{"compound": "RuAl (CsCl prototype), Σ5 (310)[001] symmetric tilt GB, Ni on Al site", "system": "0.84 nm² per solute atom", "method": "DFT (PBEsol)", "remark": "not checked against measurements", "segregation energy from a substitutional site in bulk RuAl (negative if bound) (most stable site) [eV]": -0.58}